First-principles data

GaAs, Cr(Ga), lowest-energy configuration for each charge state; r2SCAN meta-GGA; diagonal component of the isotropic elastic dipole tensor, P_11 = P_22 = P_33 (charge state +1, E_F at VBM, positive for lattice expansion) 0.2 eV
rock-salt TaC, Re(Ta); DFT (PBEsol) (remark: not checked against measurements); diagonal component of the isotropic elastic dipole tensor, P_11 = P_22 = P_33 (positive for lattice expansion) -4.3 eV
AlAs, Ga(i), in the lowest-energy configuration along its migration path; DFT (PBEsol) (remark: not checked against measurements); diagonal component of the isotropic elastic dipole tensor, P_11 = P_22 = P_33 (charge state +1, E_F at VBM, positive for lattice expansion) 6.6 eV
InP, Ta(In), lowest-energy configuration for each charge state; DD-r2SCAN; one third of the trace of the isotropic elastic dipole tensor, Tr(P)/3, in the 0 charge state (positive if the defect expands the lattice) -1.9 eV
zinc-blende GaSb (F-43m), Sb on Ga's site, in its lowest form at each charge; r2SCAN meta-GGA (remark: not checked against measurements); diagonal component of the isotropic elastic dipole tensor, P_11 = P_22 = P_33 (charge state +1, E_F at VBM, positive for lattice expansion) 7.5 eV